DFT results

At the r²SCAN level, SrAl2P2 [P63/mmc] (at 300 K) shows a lattice thermal conductivity of 12 W/(m K), an isotopically pure lattice thermal conductivity of 12 W/(m K), a lattice thermal conductivity in 100 nm grains of 6.6 W/(m K), a lattice thermal diffusivity of 7.2 mm²/s, an isochoric heat capacity of 1.60 MJ/(m³ K) and a heat capacity weighted anharmonic linewidth percent of frequency of 0.82.
At the r²SCAN level, ScGeNbO6 [P4_2nm, no. 102] (600 K) shows a lattice thermal conductivity of 4.8 W/(m K), an isotopically pure lattice thermal conductivity of 4.8 W/(m K), a lattice thermal conductivity in 100 nm grains of 4.1 W/(m K), a lattice thermal diffusivity of 1.4 mm²/s, an isochoric heat capacity of 3.46 MJ/(m³ K) and a heat capacity weighted anharmonic linewidth percent of frequency of 5.2.
According to r²SCAN, Ce2AuP2O [P-1] (at 300 K) has a lattice thermal conductivity (a) of 4.3 W/(m K), a lattice thermal conductivity (b) of 2.6 W/(m K) and a lattice thermal conductivity (c) of 2.0 W/(m K).
According to r²SCAN, MgCdO2 [R-3m] (at 600 K) has a lattice thermal conductivity (a) of 4.3 W/(m K), a lattice thermal conductivity (b) of 4.3 W/(m K) and a lattice thermal conductivity (c) of 3.7 W/(m K).
At the r²SCAN level, ZnBeGe2N4 [I-4] (at 300 K) shows a lattice thermal conductivity of 51 W/(m K), an isotopically pure lattice thermal conductivity of 60 W/(m K), a lattice thermal conductivity in 100 nm grains of 18 W/(m K), a lattice thermal diffusivity of 19 mm²/s, an isochoric heat capacity of 2.64 MJ/(m³ K) and a heat capacity weighted anharmonic linewidth percent of frequency of 0.34.
At the r²SCAN level, La2SiO4(CO3) [P-1, no. 2] (600 K) shows a lattice thermal conductivity (a) of 1.5 W/(m K), a lattice thermal conductivity (b) of 1.4 W/(m K) and a lattice thermal conductivity (c) of 1.3 W/(m K).
According to r²SCAN, CoGa3 [P4_2/mnm, no. 136] (600 K) (remark: metallic, and in good metals electrons carry most of the heat; by r2SCAN, their part is 10 W/(m K) at 300 K; the lattice part leaves out scattering by electrons, so may be too high) has a lattice thermal conductivity of 1.2 W/(m K), an isotopically pure lattice thermal conductivity of 1.2 W/(m K), a lattice thermal conductivity in 100 nm grains of 1.1 W/(m K), a lattice thermal diffusivity of 0.43 mm²/s, an isochoric heat capacity of 2.67 MJ/(m³ K) and a heat capacity weighted anharmonic linewidth percent of frequency of 7.4.
At the r²SCAN level, β-Hf2O(PO4)2 (300 K) shows a lattice thermal conductivity of 5.8 W/(m K), an isotopically pure lattice thermal conductivity of 5.8 W/(m K), a lattice thermal conductivity in 100 nm grains of 3.8 W/(m K), a lattice thermal diffusivity of 2.8 mm²/s, an isochoric heat capacity of 2.11 MJ/(m³ K) and a heat capacity weighted anharmonic linewidth percent of frequency of 1.7.
According to r²SCAN+U, CoMnCrO4 [P4122] (at 600 K) has a lattice thermal conductivity (a) of 14 W/(m K), a lattice thermal conductivity (b) of 14 W/(m K) and a lattice thermal conductivity (c) of 14 W/(m K).
At the r²SCAN level, Cu2MnGeS4 [I-42m, no. 121] (600 K) shows a lattice thermal conductivity (a) of 3.0 W/(m K), a lattice thermal conductivity (b) of 3.0 W/(m K) and a lattice thermal conductivity (c) of 2.8 W/(m K).
At the r²SCAN level, Bi2IrO6 [Pc] (at 300 K) shows a lattice thermal conductivity (a) of 1.0 W/(m K), a lattice thermal conductivity (b) of 2.3 W/(m K) and a lattice thermal conductivity (c) of 2.7 W/(m K).
According to r²SCAN, Ni5Al3 [Cmmm, no. 65] (600 K) (remark: metallic, and in good metals electrons carry most of the heat; by r2SCAN, their part is 59 W/(m K) at 300 K; the lattice part leaves out scattering by electrons, so may be too high) has a lattice thermal conductivity of 5.9 W/(m K), an isotopically pure lattice thermal conductivity of 6.0 W/(m K), a lattice thermal conductivity in 100 nm grains of 4.9 W/(m K), a lattice thermal diffusivity of 1.7 mm²/s, an isochoric heat capacity of 3.54 MJ/(m³ K) and a heat capacity weighted anharmonic linewidth percent of frequency of 2.7.
According to r²SCAN+rVV10, Ge2P2S6 [Pc, no. 7] (300 K) has a lattice thermal conductivity of 1.2 W/(m K), an isotopically pure lattice thermal conductivity of 1.2 W/(m K), a lattice thermal conductivity in 100 nm grains of 0.89 W/(m K), a lattice thermal diffusivity of 0.74 mm²/s, an isochoric heat capacity of 1.57 MJ/(m³ K) and a heat capacity weighted anharmonic linewidth percent of frequency of 2.3.
According to r²SCAN+rVV10, EuAl2Se4 [Cccm, no. 66] (300 K) has a lattice thermal conductivity (a) of 3.8 W/(m K), a lattice thermal conductivity (b) of 1.8 W/(m K) and a lattice thermal conductivity (c) of 1.7 W/(m K).
At the r²SCAN level, K4Hf5O12 [P-3m1, no. 164] (600 K) shows a lattice thermal conductivity (a) of 2.4 W/(m K), a lattice thermal conductivity (b) of 2.4 W/(m K) and a lattice thermal conductivity (c) of 1.8 W/(m K).
According to r²SCAN, NaErO2 [C2/c] (at 300 K) has a lattice thermal conductivity of 5.6 W/(m K), an isotopically pure lattice thermal conductivity of 5.6 W/(m K), a lattice thermal conductivity in 100 nm grains of 3.6 W/(m K), a lattice thermal diffusivity of 2.1 mm²/s, an isochoric heat capacity of 2.65 MJ/(m³ K) and a heat capacity weighted anharmonic linewidth percent of frequency of 2.0.
At the r²SCAN+rVV10 level, CdInPS [R3m, no. 160] (600 K) shows a lattice thermal conductivity (a) of 7.0 W/(m K), a lattice thermal conductivity (b) of 7.0 W/(m K) and a lattice thermal conductivity (c) of 6.5 W/(m K).
According to r²SCAN+U, LiMnBO3 [P-6, no. 174] (300 K) has a lattice thermal conductivity of 9.9 W/(m K), an isotopically pure lattice thermal conductivity of 10 W/(m K), a lattice thermal conductivity in 100 nm grains of 6.8 W/(m K), a lattice thermal diffusivity of 3.7 mm²/s, an isochoric heat capacity of 2.72 MJ/(m³ K) and a heat capacity weighted anharmonic linewidth percent of frequency of 2.2.
According to r²SCAN+rVV10, Pt2CrSe6 [C2/m, no. 12] (300 K) (remark: metallic, and in good metals electrons carry most of the heat; the lattice part leaves out scattering by electrons, so may be too high) has a lattice thermal conductivity of 9.4 W/(m K), an isotopically pure lattice thermal conductivity of 9.6 W/(m K), a lattice thermal conductivity in 100 nm grains of 6.0 W/(m K), a lattice thermal diffusivity of 5.2 mm²/s, an isochoric heat capacity of 1.81 MJ/(m³ K) and a heat capacity weighted anharmonic linewidth percent of frequency of 0.70.
At the r²SCAN+U level, Li2CoW2O8 [P-1] (at 600 K) shows a lattice thermal conductivity (a) of 2.9 W/(m K), a lattice thermal conductivity (b) of 2.5 W/(m K) and a lattice thermal conductivity (c) of 2.4 W/(m K).
According to r²SCAN, Lu2Mo3O12 [C2/c, no. 15] (300 K) has a lattice thermal conductivity of 1.5 W/(m K), an isotopically pure lattice thermal conductivity of 1.5 W/(m K), a lattice thermal conductivity in 100 nm grains of 1.3 W/(m K), a lattice thermal diffusivity of 0.63 mm²/s, an isochoric heat capacity of 2.38 MJ/(m³ K) and a heat capacity weighted anharmonic linewidth percent of frequency of 3.7.
According to r²SCAN, Ba3Al10GeO20 [C2/m] (at 600 K) has a lattice thermal conductivity of 3.0 W/(m K), an isotopically pure lattice thermal conductivity of 3.0 W/(m K), a lattice thermal conductivity in 100 nm grains of 2.4 W/(m K), a lattice thermal diffusivity of 0.99 mm²/s, an isochoric heat capacity of 3.01 MJ/(m³ K) and a heat capacity weighted anharmonic linewidth percent of frequency of 2.9.
At the r²SCAN+rVV10 level, ZnSnAs2 [R3m, no. 160] (300 K) shows a lattice thermal conductivity (a) of 18 W/(m K), a lattice thermal conductivity (b) of 18 W/(m K) and a lattice thermal conductivity (c) of 10 W/(m K). Experiment gives ZnSnAs2 (chalcopyrite, I-42d) a thermal conductivity of 15 W/(m K) (300 K).
According to r²SCAN+U, CaVSi2O6 [C2/c, no. 15] (600 K) has a lattice thermal conductivity of 4.3 W/(m K), an isotopically pure lattice thermal conductivity of 4.3 W/(m K), a lattice thermal conductivity in 100 nm grains of 3.6 W/(m K), a lattice thermal diffusivity of 1.3 mm²/s, an isochoric heat capacity of 3.21 MJ/(m³ K) and a heat capacity weighted anharmonic linewidth percent of frequency of 2.7.
According to r²SCAN+U, NiFe2(PO4)3 [R-3c, no. 167] (600 K) (remark: metallic, and in good metals electrons carry most of the heat; the lattice part leaves out scattering by electrons, so may be too high) has a lattice thermal conductivity (a) of 1.5 W/(m K), a lattice thermal conductivity (b) of 1.5 W/(m K) and a lattice thermal conductivity (c) of 1.5 W/(m K).
According to r²SCAN+rVV10, 2H-PbI2 [P-3m1] (at 300 K) has a lattice thermal conductivity (a) of 1.0 W/(m K), a lattice thermal conductivity (b) of 1.0 W/(m K) and a lattice thermal conductivity (c) of 0.50 W/(m K).
At the r²SCAN+rVV10 level, SnP2Se3S3 [R3, no. 146] (300 K) shows a lattice thermal conductivity (a) of 4.4 W/(m K), a lattice thermal conductivity (b) of 4.4 W/(m K) and a lattice thermal conductivity (c) of 1.2 W/(m K).
According to r²SCAN+U, Ba3Mn2ZrO9 [P63/mmc] (at 600 K) has a lattice thermal conductivity (a) of 3.0 W/(m K), a lattice thermal conductivity (b) of 3.0 W/(m K) and a lattice thermal conductivity (c) of 3.3 W/(m K).
At the r²SCAN+U level, Sr6ScCr(BO3)6 [R-3, no. 148] (600 K) shows a lattice thermal conductivity (a) of 1.4 W/(m K), a lattice thermal conductivity (b) of 1.4 W/(m K) and a lattice thermal conductivity (c) of 1.9 W/(m K).
At the r²SCAN+rVV10 level, BaAgAuSnSe4 [C2] (at 300 K) shows a lattice thermal conductivity (a) of 0.70 W/(m K), a lattice thermal conductivity (b) of 0.59 W/(m K) and a lattice thermal conductivity (c) of 0.93 W/(m K).
At the r²SCAN level, arsenopyrite-type IrN2 (300 K) shows a lattice thermal conductivity (a) of 120 W/(m K), a lattice thermal conductivity (b) of 160 W/(m K) and a lattice thermal conductivity (c) of 130 W/(m K).
According to r²SCAN, RbKAgF6 [Cm, no. 8] (300 K) has a lattice thermal conductivity (a) of 0.93 W/(m K), a lattice thermal conductivity (b) of 0.98 W/(m K) and a lattice thermal conductivity (c) of 0.69 W/(m K).